Calculated properties

cubic rhenium trioxide [Pm-3m, No. 221] was studied in PW91 (remark: doubtful), where its electronic density of states near the Fermi level (within about 0.2 eV) equals 0.222 states/eV per atom.
Within PBE, TlAlPAs [Pmm2] is found to have a volume of 26.1 Å³ per atom.
Within r2SCAN, HfTa2CN2 [P3m1, No. 156] is found to have a volume of 11.2 Å³ per atom.
Y2Sc5N7 [R-3m, No. 166] (under biaxial strain of +3% in the (0001) plane) was studied in LDA, where its volume equals 12.3 Å³ per atom.
HfW [Pm-3m, No. 221] (under biaxial strain of +1.6% in the (110) plane) was studied in PBEsol, where its volume equals 18.1 Å³ per atom.
Within r2SCAN, TaPt7Si8 [Pm, No. 6] is found to have a volume of 15.3 Å³ per atom.
Within PBEsol, cristobalite-type BAsO4 [I-4] (+1.5% biaxial strain in the (110) plane, other dimensions held) is found to have a strain energy of 1.751 meV atom⁻¹ and an avg. in-plane stress (+ = tension) of 2.063 GPa.
Within PBEsol, LiIr [P-6m2, No. 187] is found to have a theoretical Eg of 0.00 eV.